Simulation summary

At the ωB97M-V/SMD//B3LYP-D4 level, the aqueous cleavage of the Si-N bond of SiCl(OH)2-NHSiH3 (a cluster model of nitride with leftover Cl) by F⁻ (3 additional explicit water molecules, 1 M etchant, associative mechanism) (remark: this method missed its lab check; ωB97M-V's Si-N barriers are far below those from measured etch rates) shows a gas-phase electronic component of the free-energy barrier at 25 °C of 102.1 kJ mol⁻¹, a continuum solvation contribution to the Gibbs energy of activation at 25 °C of -18.9 kJ mol⁻¹, a vibrational zero-point term in the activation Gibbs energy at T = 25 °C of -8.7 kJ mol⁻¹, a thermal contribution to the activation enthalpy (excluding zero-point energy) at 25 °C of -4.4 kJ mol⁻¹ and a −TΔ‡S (25 °C) of 8.6 kJ mol⁻¹. At the r2SCAN+rVV10 level, Sb_1 on clean InAs(110) shows a nearest As neighbor distance in the transition-state geometry of the most favorable hop of 2.82 Å, a height above the topmost atom of the clean surface at the saddle point of the lowest-barrier hop of 1.21 Å, a Bader charge at the saddle point of the lowest-barrier hop of 0.11 e and an abs(μ_spin) on the adatom (Hirshfeld, easiest-hop saddle) of 0.39 μB. According to HSE06 on r2SCAN geometries, an O atom (bonded to 3 In and 1 Ga at 1.97 to 2.29 Å) in amorphous indium-gallium oxide (3:1 In:Ga) (defect-free, melt-quenched sample 7) (remark: such values missed their lab check; a learned potential made the glass) has a C_Q(¹⁷O) of 2.83 MHz. At the rev-vdW-DF2 level, a cycloocta-1,5-diene adlayer on Rh(100) (1.16 nm² cell, cod: 1,5-cyclooctadiene) (remark: a forced packing, past saturation) shows an electron work function at a surface coverage of 4.3 nm⁻² of 3.92 eV and a layer-averaged Bader charge of the adsorbates at a surface density of 4.3 nm⁻² of -0.18 e. According to PBE0-D3(BJ)//ωB97X-D3(BJ), the gas-phase ligand exchange Rh(Me-amd)(CO)2 + Al(CH3)3 → Rh(CH3)(CO)2 + Al(Me-amd)(CH3)2 (Me-amd: N,N'-dimethylacetamidinate) (remark: not checked against measurements; one step's saddle wasn't found in DFT) has a singlet TS enthalpy at 298 K with respect to the isolated reactants (step 1 of 2) of -51.7 kJ mol⁻¹. According to binary-encounter-Bethe (BEB) theory on G0W0 levels//ωB97X-D3(BJ), gaseous ZrF3Cl (name: chlorotrifluorozirconium) (remark: not checked against measurements) has a total electron-impact ionization cross section Q_ion(15 eV) of 0.497 Å², a total electron-impact ionization cross section Q_ion(20 eV) of 2.49 Å², a total electron-impact ionization cross section Q_ion(30 eV) of 5.71 Å², a total electron-impact ionization cross section Q_ion(50 eV) of 8.83 Å², a total electron-impact ionization cross section Q_ion(70 eV) of 9.97 Å² and a total electron-impact ionization cross section Q_ion(100 eV) of 10.3 Å². According to DFT (PBEsol), the band of the O-C stretch of CH3 bonded to O (one mode per cell) at the reacting site before the step OMe* → O* + CH3* (earlier: OMe is adsorbed alone) on bare Mo(110) surface (cell area 1.1 nm²) (remark: such values missed their lab check in r2SCAN+rVV10) has a wave number (harmonic) of 1007 1/cm. According to ωB97X-D3(BJ), the Si(OCH3)4···Cl pre-reaction complex for gas-phase abstraction leading to Si(OCH2)(OCH3)3 + HCl (S = 1/2) has a molar entropy at 298 K and 1 bar referenced to the isolated reactants of -105.9 J/(mol K), an O–Cl distance for the extra bond between the two reactants of 2.42 Å, a Mayer bond order (MBO) of the additional O–Cl bond linking the reactants of 0.22, an overall charge on the first reactant's atoms by Hirshfeld (stockholder) partitioning of 0.08 e and a sum of atomic spin populations over the first reactant of 0.19. At the r2SCAN+rVV10 level, the reaction AlMe2* → AlMe* + Me* (further dissociation; following AlMe3 → AlMe2* + Me*; the grafted Al is bonded to two O of the surface) on bare anatase TiO2(101) (1.16 nm² cell) shows a Bader partial charge of the reacting oxygen atom at the transition state of -1.41 e, a Bader partial charge of the reacting titanium atom at the transition state of 2.26 e, a Bader partial charge of the reacting aluminum atom at the transition state of 2.50 e and a Bader partial charge of the reacting carbon atom at the transition state of -0.49 e. At the r2SCAN-D4//ωB97X-D3(BJ) level, the gas-phase insertion Ru(CH3)Cp(CO)2 + SiF2 → Ru(SiF2CH3)Cp(CO)2 (remark: the same calculation in ωB97M-V missed its lab check on transition metals' reaction enthalpies) shows a ΔH_rxn at 298 K of -310.4 kJ mol⁻¹. According to PBE0-D3(BJ)//ωB97X-D3(BJ), the gas-phase dissociative ionization e⁻ + Si(NMe2)4 → Si(NMe2)3 + NMe2⁺ (rearranged) + 2 e⁻ (remark: not checked against measurements) has a thermochemical onset at 0 K of 9.87 eV. According to rev-vdW-DF2, the band of the Si-H stretch of SiH bonded to three Si (2 modes per cell) at the reacting site after the step SiHCl3(g) → SiHCl2* + Cl* (at two neighbouring top atoms (bare Si and bare Si)) on Si(111) with adsorbed H covering the rest of the surface (cell area 1.2 nm²) (remark: not checked against measurements; the product may have lower forms) has an IR band intensity per simulation cell (electric field along the surface normal) of 10 km/mol. At the DFT (r2SCAN) level, phosphorus trapped by the titanium vacancy in titanium silicide (TiSi) [#62] (P surrounded by 2 Si and 6 Ti, one Si atom transferred from the Si to the Ti sublattice) shows a minimum P-Si distance of 2.41 Å, a minimum P-Ti distance of 2.49 Å and a d(P–V_Si) with the vacancy at the nearest ideal Si site of 0.06 Å. At the rev-vdW-DF2 level, SiCl2N(CH3)2* on Si/Ti-terminated Ti5Si3(0001) (remark: this method missed its lab check; the program warned about an electronic state) shows a ΔE_form against gas-phase CH4, NH3, SiH4, HCl and H2 of -3.37 eV. According to r2SCAN+rVV10, an F atom (bonded to S; F-S 1.57 Å; one of 2 alike) of intact adsorbed SF4 on bare Cu(111) (coverage 1.14 per nm²) has a vertical distance above the highest heavy atom of the adsorbate-free surface of 3.4 Å. At the r2SCAN on HSE06 geometries level, La_Zr-La_Zr in zircon (ZrSiO4) (charge +2, spin 2, about C2 symmetry, nucleus: Si with 4 O at 1.60 to 1.65 Å, 1.65 Å from the atom with the most spin, mean of 2 alike) (remark: the defect's images may have set the spin's place; the isotropic part lacks core polarization) shows an isotropic HFCC of ²⁹Si of 6.45 MHz and an axial spin-dipolar term b of the ²⁹Si A-tensor (A∥ = a_iso + 2b) of -0.21 MHz. According to rev-vdW-DF2//r2SCAN+rVV10, the etch step (*GeH)(*Si)2Si(OH) + HF(g) + HF(g) → (*GeH)(*Si)2SiF + HF(g) + H2O(g) (HF replacing OH, with a second HF as the proton's relay) on Si0.5Ge0.5(100) with coadsorbed OH (on every dimer Si) and H (on every dimer Ge) in an alternating-side pattern along the row (initial coordination shell of Si: O at 1.66 Å, two Si at 2.35 and 2.36 Å, Ge at 2.47 Å, rupture of the 1.66 Å bond, supercell area 1.22 nm²) (remark: not checked against measurements; one random arrangement of the alloy) has a combined adsorption energy E_ads of both molecules in the pre-reaction complex (negative if favourable) of -1.39 eV, a ΣE(isolated products) − ΣE(isolated reactants) of -0.38 eV, a reaction energy from separated reactants to adsorbed products of -1.14 eV and an energy required to desorb both gaseous products of 0.77 eV. At the rev-vdW-DF2 on r2SCAN+rVV10 geometries level, one N atom on free-standing monolayer h-BN with a four-atom hole (one N and its three neighbours) whose 6 rim atoms are replaced by O (remark: r2SCAN+rVV10 missed the one such barrier measured; the atom probably desorbs more easily than it passes; changing places with one of the sheet's atoms may be far easier; partly strain, at r2SCAN+rVV10's lattice constant) shows an energy barrier for passing through the sheet from the landing site of 0.54 eV. According to DFT (r2SCAN), antipolar o-ZrO2 (Pbca) with Ce substituted at 12.5% of the cation sites (epitaxially strained to the (111) plane of the polar phase at -2% biaxial strain, in its own lowest-energy orientation, single Zr28Ce4O64 SQS) (remark: not checked against measurements) has a theoretical band gap (counting any defect levels) of 2.44 eV. At the PBEsol on HSE06 geometries level, Fe on Ga's site next to Li on Ga's site in wurtzite GaN [P63mc] (charge -1, spin 3, about Cs symmetry, nucleus: N with 3 Ga at 1.94 to 1.95 Å, 3.31 Å from the atom with the most spin) (remark: a state with opposed spins is lower; not HSE06's ground state; not a gapped ground state in this method) shows a ¹⁴N isotropic hyperfine coupling constant of 2.90 MHz, a nitrogen-14 anisotropic hyperfine parameter (A∥ − a)/2 of 4.11 MHz, a quadrupolar coupling constant CQ for nitrogen-14 of 2.11 MHz and a Voronoi atomic spin population ρ of 0.547 electrons. According to DFT (r2SCAN), I trapped at a vacancy of N in TaN [P-62m] (I next to 5 Ta and 6 N) (remark: rough, from a coarse k-mesh) has a relaxation volume of 22.9 Å³. According to ωB97M-V/C-PCM//B3LYP-D4, the aqueous cleavage of the Si-N bond of Si(OH)3-NHSi(CH3)3 (a cluster model of SiCN) by water (helped by H3PO4) (3 further explicit waters, etchant at 1 mol/L, associative path) (remark: this method missed its lab check; ωB97M-V's Si-N barriers are far below those from measured etch rates) has an effective activation Gibbs energy at 25 °C (maximum rise above the lowest preceding minimum, reactants included) of 31.6 kJ mol⁻¹ and a log₁₀(k_TST/s⁻¹) per bond (25 °C, [etchant] = 1 M) of 7.3. According to r2SCAN + T-matrix, the F_C defect in 4H-SiC (4H, C(h) site, q = +1, F off-site after relaxation) (remark: not checked against measurements; the defect's scattering is probably a little low; a charged defect's resonance can depend on the cell's size) has a first (lowest) phonon-scattering resonance frequency, from phase shifts, whether sharp or broad of 4.0 THz. According to DFT (r2SCAN), diffusion of interstitial Ta in molybdenum carbide (MoC) [#187] (remark: not checked against measurements; a lower path may be missing) has an activation energy for migration within the (001) plane of 4.00 eV, an upper limit on the migration energy for diffusion in all three dimensions of 4.24 eV, a transition-state solution energy of Ta, highest saddle, vs. elemental bulk Ta of 12.38 eV and an Em for the direct interstitial mechanism, solute never residing on a host site of 3.56 eV.